Computed values

[DFT (LDA)] antiparallel bilayer of GaSe midway between AbbA BaaB and AbbA CbbC stacking, stacking notation starts at the bottom, capitals mark anions (remark: not checked against measurements): energy relative to AbbA BaaB stacking = 14.25 meV per unit cell, van der Waals gap (distance between facing atomic planes) = 3.246 Å
[ωB97M-V//ωB97X-D3(BJ)] gaseous MnI(CO)4, name: tetracarbonyliodomanganese (remark: not checked against measurements; the double hybrid and the other functionals disagree): vertical ionisation energy (VIE) = 8.65 eV
[B3LYP-D4/C-PCM with 12 explicit outer waters] aqueous [B(C2O4)(OH)2]⁻, tetrahedral, singlet, ligand bound by 2 carboxyl O; ligand, in any protonation state: oxalate: mean B–O_carboxyl distance = 1.542 Å, average boron–hydroxide bond distance = 1.423 Å, no. of H-bonds donated to outer H₂O = 2, total number of HBs accepted from the outer solvating waters = 5
[DFT-r2SCAN] InGaZnO₄ in the amorphous phase, O atom (bonded to 1 In, 1 Ga and 2 Zn; 3.50 Å from the defect) at an O vacancy (charge +2; the missing O was bonded to 2 In, 1 Ga and 1 Zn; nearest metals Ga at 2.1 Å, In at 2.4 Å, Zn at 2.6 Å, In at 2.8 Å and Zn at 3.2 Å) (remark: such values missed their lab check; a learned potential made the glass; includes a lasting rearrangement of the glass): C_Q (e²qQ/h) of ¹⁷O = 3.10 MHz, quadrupolar asymmetry parameter ηQ = 0.86
[r2SCAN+rVV10] octafluorocyclobutane adsorbed on hydroxylated monoclinic HfO2(-111), with 2.3 terminal OH and 2.3 bridging OH per nm², 0.76 intact molecules per nm²: energy cost of deforming the surface to its adsorbed geometry = 0.03 eV, adsorbate distortion energy = 0.03 eV, interaction energy of the deformed adsorbate and surface = -0.72 eV, change in nonlocal dispersion energy on adsorption = -0.41 eV
[rev-vdW-DF2 on r2SCAN+rVV10 geometries] Zr₂Al₂O₇ glass, one He atom, lowest-energy site in one cell, centered 2.55 Å from the nearest atom of the pristine glass, shortest contact He–O 2.57 Å (remark: not checked against measurements; a learned potential made the glass): solution energy E_sol (gas-phase reference, negative = bound) = 0.15 eV
[RPBE//rev-vdW-DF2] decomposition of the SiF adsorbate to F and Si adatoms on silicon-terminated tetragonal MoSi₂(112) (remark: the surface itself rearranges): reaction barrier measured from the adsorbed reactant = 0.70 eV
[ωB97M-V//ωB97X-D3(BJ)] gas-phase dissociation CrO2Me2⁺ (rearranged) → Cr(O)Me2⁺ + O (remark: not checked against measurements; unsure, as CCSD(T) disagrees; the double hybrid and the other functionals disagree): dissociation energy D_0 = 5.21 eV
[ωB97M-V//PBE0-D3(BJ)] gas-phase reaction GaCl3(NH3) → GaCl3 + NH3 (remark: this method missed its lab check): BDE at 298 K = 126.5 kJ mol⁻¹, Gibbs free energy of reaction at 298 K and 1 bar = 86 kJ mol⁻¹, Gibbs free energy of reaction at 500 K and 1 bar = 58 kJ mol⁻¹, Gibbs free energy of reaction at 700 K and 1 bar = 30 kJ mol⁻¹
[ωB97M-V/SMD//B3LYP-D4 with no outer waters] formation of [Hf(HO₂)(OH)₃(H₂O)₂] and H₂O from [Hf(OH)₄(H₂O)₂] and H₂O₂ in aqueous solution, ligand, in any protonation state: peroxide (remark: not checked against measurements, and ωB97M-V/SMD's mean absolute error on binding constants is 8.1 log units): log K at 25 °C = 0.3, ΔrG° at 25 °C = -1.7 kJ mol⁻¹
[harmonic transition-state theory on optB88-vdW//rev-vdW-DF2] reaction Ti(N(CH3)2)3(Cp)* → Ti(CH3NCH2)(N(CH3)2)2(Cp)* + H* on Si-terminated TiSi(210) (axes b < c < a) (remark: the same calculation in rev-vdW-DF2 missed its lab check on barriers): log10 kf(200 °C) in s⁻¹ = 4.4, log10 kf(300 °C) in s⁻¹ = 5.8, log10 kf(400 °C) in s⁻¹ = 6.8, log10 of the reverse rate coefficient in s⁻¹ per surface site at 300 °C, for unit coverages of the reacting species = 8.9, log10 of the reactive uptake coefficient per gas-surface collision at T = 300 °C = -2.3
[HSE06 ΔSCF on r2SCAN+rVV10 geometries] clean (10-10)-oriented AlN surface, surface N atom (bonded to 3 Al, and to Ga of the adsorbate; 0.1 Å above the adsorbate-free surface's top heavy atom; one of 2 alike) beside reacted GaMe3 (split into CH3Ga (on Al and N) and 2 × CH3 (on Al)), θ = 1.08 nm⁻² (remark: its lab check passed, but had no case like this; other products may be lower): N 1s core ionization energy (relative to the vacuum level of the surface with no adsorbate, calibrated using one experimental peak) = 401.29 eV, XPS chemical shift of N 1s from the substrate component = 0.16 eV
[LAK on r2SCAN geometries] amorphous In-Ga-Zn oxide (In:Ga:Zn = 4:1:1), O atom (bonded to 3 In; to 4 In without the defect; 3.24 Å from the defect) at an O vacancy holding two H (charge +2; as one H on metal and a hydroxyl; the missing O was bonded to 3 In and 1 Ga; nearest metals In at 2.2 Å, In at 2.2 Å, In at 2.3 Å, Ga at 2.4 Å and In at 3.1 Å) (remark: such values missed their lab check; a learned potential made the glass): C_Q (e²qQ/h) of ¹⁷O = 3.44 MHz
[r2SCAN+rVV10 with HSE06 band edges] 2H-WS₂ in P6₃/mmc, substitutional H impurity at the S site (remark: this method missed its lab check): transition level ε(+1/0) measured from the VBM = 0.35 eV, donor ionization energy (+1/0) = 1.23 eV, acceptor ionization energy (0/-1) = 1.03 eV, transition level ε(0/-1) measured down from the CBM = 0.55 eV
[DFT-r2SCAN] Ca-doped tetragonal (P42/nmc) HfO₂ with Ca on 3.12% of cation sites and compensating vacancies on 1.56% of O sites, on a (111) polar-phase template at -3% epitaxial strain, in its own energetically favored orientation, one Hf₃₁CaO₆₃ quasirandom configuration (remark: the same calculation in r2SCAN+rVV10 missed its lab check; the tetragonal cell is distorted, and is tetragonal only on average): ⟨ε^S⟩, static relative permittivity = 23.8, static relative permittivity perpendicular to the film plane, strain held fixed, 4-fold axis inclined about 55° to the normal = 24.5, smallest eigenvalue of the static εr tensor at zero strain change = 16.4, middle principal static relative permittivity at fixed strain = 26.3, largest eigenvalue of the static dielectric tensor at fixed strain = 28.6
[scalar-relativistic MP2] isolated neutral Ti–Se diatomic system, lowest electronic state found, relative to the separated-atom limit (remark: not checked against measurements): interaction potential at an internuclear distance of 0.6 Å = 712.8 eV, interaction potential at an internuclear distance of 0.7 Å = 433.9 eV, interaction potential at an internuclear distance of 0.8 Å = 275.7 eV, interaction potential at an internuclear distance of 0.9 Å = 176.2 eV, interaction potential at an internuclear distance of 1 Å = 112.7 eV, interaction potential at an internuclear distance of 1.2 Å = 45.93 eV
[B2GP-PLYP-D3(BJ)//ωB97X-D3(BJ)] F atom elimination from SnF₂(OH) upon gas-phase electron capture to leave the SnF(OH)⁻ anion (remark: not checked against measurements): minimum energy thermochemically required for the reaction at 0 K = 1.86 eV
[r2SCAN on HSE06 geometries] cubic In₂O₃, interstitial O neighboring a substitutional Si impurity at the In site, charge 0, spin 1/2, on the In site with 6 O at a mean 2.19 Å, about C1 symmetry, nucleus: O with 1 Si at 1.62 Å and 1 In at 2.47 Å, part of the defect, 2.09 Å from the atom with the most spin (remark: this charge is never the stable one; the sign means little, as η is near 1): nuclear quadrupole coupling constant of ¹⁷O = 4.48 MHz
[r2SCAN+rVV10] (11-20)-oriented α-AlF₃, reaction Al* + 3 F* + CH4(g) → Al vacancy + AlF2(CH3)(g) + HF(g) at a top Al atom (originally bonded to 5 F), simulation cell with a 1.39 nm² cross-section parallel to the surface (remark: this method missed its lab check on which materials etch): ΔE_rxn per atom removed (overall reaction) = 6.05 eV
[ωB97M-V/SMD//B3LYP-D4] cleavage of the Si–O bond of SiH₃-OH by F⁻ in water, 3 additional explicit water molecules, 1 M etchant, associative mechanism (remark: this method missed its lab check): electronic complexation energy (reactant complex minus separated reactants) = -39.9 kJ mol⁻¹, TS1 electronic energy relative to the free reactants (Si-F bond forms) = -27.7 kJ mol⁻¹, electronic energy ΔE of the addition intermediate referenced to the free reactants = -35.6 kJ mol⁻¹, Eel(product complex) − Eel(separated reactants) = -35.1 kJ mol⁻¹
[rev-vdW-DF2//r2SCAN+rVV10] bare W(110) surface, reaction Hf(NMe2)4 → C8H23HfN4* + H* (by C-H scission; Hf(NMe2)4 = tetrakis(dimethylamido)hafnium) at a full inhibitor layer of methanethiol (bound by MeSH → CH3S* + ½ H2; 8.1 per nm²), less one molecule per cell,, cell footprint 1.48 nm² (remark: not checked against measurements; an unconfirmed saddle; the reference layer relaxed to a lower form): TS energy relative to separated reactants = 2.05 eV, activation barrier from the adsorbed state = 2.72 eV, inhibitor-induced shift in transition-state energy (inhibited minus uninhibited surface, each at its best site) = 5.09 eV
[a collision-limit estimate on PBE0-D3(BJ) with Lindemann falloff] gas-phase reaction NCCHO → HCO + CN (remark: not checked against measurements): log10(k_max / s⁻¹) at 300 °C in 100 Pa N₂, with k_max an upper bound on the rate constant = -26.0
[CCSD(T)//ωB97X-D3(BJ)] gas-phase dissociative ionization e⁻ + BMeCl2 → BMeCl⁺ + Cl + 2 e⁻ (remark: not checked against measurements): minimum energy thermochemically required for the reaction at 0 K = 11.87 eV
[DFT-r2SCAN] amorphous multicomponent oxide with In, Ga and Zn cations in a mole ratio of 1:1:2, O atom (bonded to 1 In, 1 Ga and 2 Zn; 3.24 Å from the defect) at an O vacancy holding one H (charge +1; as H on metal; the missing O was bonded to 1 Ga and 2 Zn; nearest metals Ga at 1.8 Å, Zn at 2.0 Å, Zn at 2.5 Å, Zn at 3.5 Å and Zn at 3.7 Å) (remark: such values missed their lab check; a learned potential made the glass): C_Q (e²qQ/h) of ¹⁷O = 3.69 MHz, quadrupolar asymmetry parameter ηQ = 0.79